compound & space group & system & theory & remark & WF [eV] \\
\hline
caesium silver iron chloride double perovskite(110) slab & - & 10.7 Å thick & DFT (PBEsol) & not the ground state & 5.61 \\
K$_{2}$OsBr$_{6}$ (dipotassium hexabromoosmate) & C2/m & (001) surface plane, 17.8 Å thick & DFT (PBEsol) & - & 5.13 \\
LaZnSi & P-6m2 & (11-20) surface, 4.2 Å film & GAM & - & 3.21 \\
CaSn$_{2}$Bi$_{2}$(10$\bar{1}$1) slab & R$\bar{3}$m & 3.9 Å thick & SOGGA & - & 4.22 \\